Calculated properties

- ZrMo₂(111) [Fd3̄m]/Zr₂Ni(110) [I4/mcm] interface: r2SCAN+rVV10 separation work 5.56 J/m2, shortest interatomic distance across the interface 2.79 Å, ΔΦ (ZrMo₂ relative to Zr₂Ni) 1.34 eV